Simulation summary

PBEsol predicts that Nb3TiO8 (Cmmm, orthorhombic) has a N(E) within ~0.4 eV of EF of 0.524 states/eV per atom. PBEsol gives Co4Pt2TiNiAl8 (Imm2, orthorhombic) a N(E) within ~0.4 eV of EF of 0.545 states/eV per atom. PBEsol gives RuCo3Si8 (C2/m, monoclinic) (P = 1.5 GPa) a N(E) within ~0.4 eV of EF of 0.400 states/eV per atom. PBE gives Fe3TlSe3 (P63/m, hexagonal) a N(E) within ~0.4 eV of EF of 0.582 states/eV per atom, a spin polarization P close to the Fermi level of 38.01 % and a largest on-site spin moment of 2.039 μB. PBE gives Fe3N4 (Fd-3m, cubic) (using the Fe3O4 cell parameters) (remark: doubtful) a N(E) within ~0.4 eV of EF of 0.638 states/eV per atom and a spin polarization P close to the Fermi level of -18.23 %. LDA gives InB7N8 (Pmm2, orthorhombic) a N(E) within ~0.4 eV of EF of 0.043 states/eV per atom. PBE predicts that ordered Ta0.5Nb0.5W (Pm, monoclinic) has a N(E) within ~0.4 eV of EF of 0.714 states/eV per atom and an energy relative to the ordered P2/m structure of -1.878 meV atom⁻¹. PBEsol gives ordered TiSi0.625Ge0.375 (P2/m, monoclinic) (+1% strain applied along the [001] axis) a N(E) within ~0.4 eV of EF of 0.575 states/eV per atom, a strain energy of 0.592 meV atom⁻¹ and a uniaxial tensile stress (negative in compression) of 1.523 GPa. PBE predicts that In2Al4N5P (P3m1, trigonal) has a N(E) within ~0.4 eV of EF of 0.043 states/eV per atom. PBEsol predicts that Fe (I4/mmm) (+6.75% shear strain between [100] and [001]) has a N(E) within ~0.4 eV of EF of 1.310 states/eV per atom and a largest on-site spin moment of 1.513 μB. In experiments on unstrained Fe (γ (fcc)), the ordered moment is 0.7 μB (for Fe, precipitates in fcc copper, 1.5-4.6 K, neutron diffraction). PBE predicts that Fe6Co5Ni (Cmmm, orthorhombic) (+2% (100) biaxial strain) has a N(E) within ~0.4 eV of EF of 0.859 states/eV per atom, a spin polarization P close to the Fermi level of -64.56 %, a largest on-site spin moment of 2.787 μB, a strain energy of 5.635 meV atom⁻¹ and a mean in-plane stress (negative in compression) of 4.005 GPa. optB88-vdW predicts that YMn6Sn6 (P6/mmm, hexagonal) (using the ZrMn6Sn6 cell parameters) (remark: doubtful: the average over energy may be far from the value at the Fermi level itself, and can even change the other way) has a N(E) within ~0.4 eV of EF of 0.581 states/eV per atom and a spin polarization P close to the Fermi level of -5.89 %. rev-vdW-DF2 gives TaC (P3m1, trigonal) (P = 2 GPa) a N(E) within ~0.4 eV of EF of 0.402 states/eV per atom. r2SCAN+D4 gives Ga2NAs (Cm, monoclinic) (+1% (001) biaxial strain) a N(E) within ~0.4 eV of EF of 0.052 states/eV per atom. r2SCAN predicts that V2TaNbO8 (Immm, orthorhombic) (non-spin-polarized) (remark: doubtful) has a N(E) within ~0.4 eV of EF of 0.855 states/eV per atom. GFN1-xTB (tight binding) predicts that Nb2Mo2S5Se3 (P3m1) (+1.6% biaxial strain in the (0001) plane) has a N(E) within ~0.4 eV of EF of 0.559 states/eV per atom. WC predicts that ordered Zr0.5Ti0.5Si2 (C2/m, monoclinic) has a N(E) within ~0.4 eV of EF of 0.264 states/eV per atom. PW91 gives Co7Si4 (P-6m2, hexagonal) a N(E) within ~0.4 eV of EF of 1.029 states/eV per atom, a spin polarization P close to the Fermi level of -21.05 % and a largest on-site spin moment of 0.907 μB. r2SCAN+rVV10 gives Sn4Si4C5Ge3 (Pm, monoclinic) (-2.25% (100) biaxial strain) a N(E) within ~0.4 eV of EF of 0.132 states/eV per atom. LDA (VWN) predicts that ZrMoSn2S4Se4 (P3m1, trigonal) has a N(E) within ~0.4 eV of EF of 0.400 states/eV per atom. LDA predicts that CsSb2Se6 (Fd-3m, cubic) (P = 3 GPa) has a N(E) within ~0.4 eV of EF of 0.498 states/eV per atom. PBEsol gives Pt5Al3 (Pbam, orthorhombic) (-1.2% (001) biaxial strain) a N(E) within ~0.4 eV of EF of 0.281 states/eV per atom, a strain energy of 3.698 meV atom⁻¹ and a mean in-plane stress (negative in compression) of -3.443 GPa. r2SCAN gives Ta2Al3C4 (P63/mmc, hexagonal) (P = 5 GPa) a N(E) within ~0.4 eV of EF of 0.127 states/eV per atom. LDA gives LiFe6P4 (P-6m2, hexagonal) (remark: doubtful: it relaxed to a cell whose proportions differ from the given one's by over 8%) a N(E) within ~0.4 eV of EF of 1.006 states/eV per atom and a largest on-site spin moment of 0.000 μB. LDA gives RhCu (Pmma) a N(E) within ~0.4 eV of EF of 1.424 states/eV per atom, a spin polarization P close to the Fermi level of -1.91 % and a largest on-site spin moment of 0.109 μB. PBE+D3(BJ) predicts that HfGe2NbO8 (Pmm2, orthorhombic) (remark: doubtful) has a N(E) within ~0.4 eV of EF of 0.204 states/eV per atom. PBE gives Co4NiSi10 (I4/m, tetragonal) (-0.75% (001) biaxial strain) a N(E) within ~0.4 eV of EF of 0.281 states/eV per atom. PBEsol predicts that MoAl12 (Im-3, cubic) has a N(E) within ~0.4 eV of EF of 0.319 states/eV per atom. PBE+D3(BJ) predicts that NbWTe4 (Pmn21, orthorhombic) (-1.2% (100) biaxial strain) has a N(E) within ~0.4 eV of EF of 0.366 states/eV per atom and a mean in-plane stress (negative in compression) of -1.569 GPa. rev-vdW-DF2 predicts that ordered Sn1.5Ge0.5C (P3m1, trigonal) has a N(E) within ~0.4 eV of EF of 0.200 states/eV per atom. r2SCAN predicts that MoCrSb4 (P2/m, monoclinic) has a N(E) within ~0.4 eV of EF of 0.377 states/eV per atom and a largest on-site spin moment of 3.068 μB. r2SCAN+D3(BJ) gives W3NbS7Se (P3m1) (+1% biaxial strain in the (0001) plane) (remark: doubtful) a N(E) within ~0.4 eV of EF of 0.186 states/eV per atom.